Simulation summary

Q: What does HISS give for an O vacancy near the interface of amorphous Al2O3 on β-Ga2O3(-201) (0.8 Å into the β-Ga2O3 from interface 2, at a site bonded to 3 Ga) (remark: one site in one model; a metastable level in HSE06; includes a wider rearrangement of the stack; the same calculation in HSE06 missed its lab check)?
A: The (+2/+1) trap energy level above the β-Ga₂O₃ valence band (E_T − E_V) is 4.44 eV.